First-principles data

Crystal & Space group & Functional & Density [g/cm³] & Energy above competing phases [meV/atom] & Cohesive energy [eV/atom] \\
\hline
RbTiO(BO$_3$) & P3, No. 143 & r2SCAN & 3.50 & 64 & 6.07 \\